DFT results

crystal & space group & system & method & WF [eV] \\
\hline
Cu3Ti-type SnCu3(100) surface & - & 8.4 Å film & PBE+D3 & 4.6 \\
NbTiSi4(110) surface & F222, no. 22 & 6.2 Å film & PBEsol & 4.2 \\
IrO2 & - & (100) film, about 9 Å thick, with S for the outermost O & PBE & 5.4 \\
rock-salt ScBi & Fm-3m & (001) surface, 14.9 Å film & PBEsol & 4.2 \\